According to DFT-r2SCAN, trigonal PdAs [P-3m1] has a density ρ of 7.83 g cm⁻³, a formation energy with respect to competing phases of 128 meV/atom, a cohesive energy of 3.72 eV/atom and a total density of states (TDOS) at EF of 0.44 per eV per atom.
According to DFT-r2SCAN, the (332) facet of tetragonal Hf4GaSi [P4/mcc] has a surface energy of 2.20 J m-2.
At the DFT-r2SCAN level, the (10-2) facet of monoclinic K3EuV2O8 [P21/m] shows a surface energy of 0.46 J m-2.
According to DFT-r2SCAN, tetragonal Nd2Pd2Ag [P4/mbm] has a bulk modulus B0 of 81 GPa.